DFT results

Within GGA-PBEsol, tetragonal ZrNi2Si2 in I4/mmm, No. 139 (uniaxial [001] strain of +1.5%, laterally clamped) is found to have an electronic DOS in a window of about ±0.2 eV centered on the Fermi energy of 0.627 states/eV per atom, a direction-averaged Drude plasma frequency of 5.093 eV, an intraband plasma frequency ω_p (E ∥ ab) of 4.449 eV, an intraband plasma energy for polarisation parallel to the c axis of 6.183 eV, an orientation-averaged ρλ product of 9.839 10⁻¹⁶ Ω m² and a (ρλ)_ab of 11.83 10⁻¹⁶ Ω m².